Computed values

formula & symmetry & case & theory & remark & relaxed ΔW_sep per Ge atom (bulk-to-surface E_seg, negative if embrittling) [eV] & relative change in relaxed W_sep vs. the pure crystal [%] \\
\hline
Ru & P63/mmc, no. 194 & decohesion at a (0001) layer of germanium atoms substituting for ruthenium, 3.95 Ge atoms/nm² (1 per 4 primitive surface cells), charge-neutral supercell, cleaved between atomic layers 2.13 Å apart & RPBE on rescaled r2SCAN geometries & the same calculation in r2SCAN missed its lab check; may be of another magnetic state & -1.46 & -18.6 \\